Calculated properties

According to PBEsol on HSE06 geometries, the F<sub>O</sub>–Mg<sub>Hf</sub> pair in polar orthorhombic hafnium dioxide in Pca2<sub>1</sub> (charge 0, spin 1/2, on the O site with 3 Hf at a mean 2.10 Å, about C1 symmetry, nucleus: Hf with 7 O at 2.02 to 2.24 Å, 2.24 Å from the atom with the most spin) (remark: this charge is never the stable one; the electron may be partly the host's own; the isotropic part lacks core polarization) has an isotropic ¹⁷⁷Hf hyperfine coupling a of -12.6 MHz and an axial ¹⁷⁷Hf hyperfine coupling b (A∥ = a + 2b) of 0.03 MHz.
According to PBEsol on HSE06 geometries, the N<sub>O</sub>–Sr<sub>Hf</sub> pair in ordered Hf<sub>0.5</sub>Zr<sub>0.5</sub>O<sub>2</sub> in Pc (polar orthorhombic phase, Hf and Zr in alternate (001) planes, charge 0, spin 1/2, on the O site with 2 Hf and 1 Zr at a mean 2.11 Å, about C1 symmetry, nucleus: Hf with 7 O at 2.03 to 2.37 Å, 3.0 Å from the atom with the most spin) (remark: the isotropic part lacks core polarization) has an isotropic ¹⁷⁷Hf hyperfine coupling a of 12.0 MHz and an axial ¹⁷⁷Hf hyperfine coupling b (A∥ = a + 2b) of 1.98 MHz.